First-principles data

| compound | case | functional | remark | result |
|---|---|---|---|---|
| the gas-phase reaction GeH2(CO) → GeH2 + CO | - | ωB97M-V//PBE0-D3(BJ) | not checked against measurements | bond dissociation enthalpy at 298 K 62.2 kJ/mol; Gibbs energy of reaction at 298 K and 1 bar 24 kJ/mol; Gibbs energy of reaction at 500 K and 1 bar -3 kJ/mol; Gibbs energy of reaction at 700 K and 1 bar -28 kJ/mol |
| gas-phase reaction SiH3(NHMe) → SiH3 + NHMe | - | CCSD(T)//PBE0-D3(BJ) | not checked against measurements | bond dissociation enthalpy at 298 K 398.0 kJ/mol |
| gas-phase reaction CuCl(C2Me2) → CuCl + butyne | C2Me2: 2-butyne, butyne: 2-butyne | ωB97M-V//PBE0-D3(BJ) | this method missed its lab check; unsure, as CCSD(T) disagrees | bond dissociation enthalpy at 298 K 159.8 kJ/mol; Gibbs energy of reaction at 298 K and 1 bar 118 kJ/mol; Gibbs energy of reaction at 500 K and 1 bar 89 kJ/mol; Gibbs energy of reaction at 700 K and 1 bar 61 kJ/mol |
| gas-phase reaction ScCp2(OiPr) → ScCp2 + OiPr | - | ωB97M(2)//PBE0-D3(BJ) | not checked against measurements | bond dissociation enthalpy at 298 K 460.3 kJ/mol |
| gas-phase reaction As(CF3)Cl2 → AsCl2 + CF3 | - | r²SCAN-D4//PBE0-D3(BJ) | - | bond dissociation enthalpy at 298 K 217.5 kJ/mol |
| gas-phase reaction ZnCl(NH2) → ZnCl + NH2 | - | r²SCAN-D4//PBE0-D3(BJ) | not checked against measurements | bond dissociation enthalpy at 298 K 327.6 kJ/mol |
| gas-phase reaction SiHMe3 → SiMe3 + H | - | ωB97M-V//PBE0-D3(BJ) | - | bond dissociation enthalpy at 298 K 399.4 kJ/mol; Gibbs energy of reaction at 298 K and 1 bar 364 kJ/mol; Gibbs energy of reaction at 500 K and 1 bar 339 kJ/mol; Gibbs energy of reaction at 700 K and 1 bar 313 kJ/mol |
| gas-phase reaction AlCl2(NEtMe) → AlCl(NEtMe) + Cl | - | PBE0-D3(BJ) | not checked against measurements | bond dissociation enthalpy at 298 K 481.1 kJ/mol; reaction entropy at 298 K and 1 bar 130 J/(mol K) |
| the gas-phase reaction InH3(NMe3) → InH3 + NMe3 | - | ωB97M-V//PBE0-D3(BJ) | this method missed its lab check | bond dissociation enthalpy at 298 K 90.7 kJ/mol; Gibbs energy of reaction at 298 K and 1 bar 48 kJ/mol; Gibbs energy of reaction at 500 K and 1 bar 19 kJ/mol; Gibbs energy of reaction at 700 K and 1 bar -9 kJ/mol |
| the gas-phase reaction WCl3(OH)3 → WCl3(OH)2 + OH | - | PBE0-D3(BJ) | not checked against measurements | bond dissociation enthalpy at 298 K 287.7 kJ/mol; reaction entropy at 298 K and 1 bar 167 J/(mol K) |
| gas-phase reaction Ti(OH)(OMe)3 → Ti(OMe)3 + OH | - | r²SCAN-D4//PBE0-D3(BJ) | not checked against measurements | bond dissociation enthalpy at 298 K 450.5 kJ/mol |
| the gas-phase reaction Ru(allyl)2(CO)2 → Ru(allyl)(CO)2 + allyl | - | r²SCAN-D4//PBE0-D3(BJ) | not checked against measurements | bond dissociation enthalpy at 298 K 221.9 kJ/mol |
| gas-phase reaction In(acnac)3 → In(acnac)2 + acnac | acnac: 4-methylamino-3-penten-2-onato | PBE0-D3(BJ) | not checked against measurements | bond dissociation enthalpy at 298 K 344.6 kJ/mol; reaction entropy at 298 K and 1 bar 240 J/(mol K) |
| gas-phase reaction As(OEt)3 → As(OEt)2 + OEt | - | ωB97M-V//PBE0-D3(BJ) | not checked against measurements | bond dissociation enthalpy at 298 K 319.0 kJ/mol; Gibbs energy of reaction at 298 K and 1 bar 260 kJ/mol; Gibbs energy of reaction at 500 K and 1 bar 217 kJ/mol; Gibbs energy of reaction at 700 K and 1 bar 174 kJ/mol |
| gas-phase reaction S(OiPr)2 → S(OiPr) + OiPr | - | ωB97M(2)//PBE0-D3(BJ) | not checked against measurements | bond dissociation enthalpy at 298 K 276.5 kJ/mol |
| gas-phase reaction MoO2(iPr-amd)2 → MoO(iPr-amd)2 + O | iPr-amd: N,N'-diisopropylacetamidinato | PBE0-D3(BJ) | not checked against measurements; the functionals disagree widely | bond dissociation enthalpy at 298 K 507.6 kJ/mol; reaction entropy at 298 K and 1 bar 143 J/(mol K) |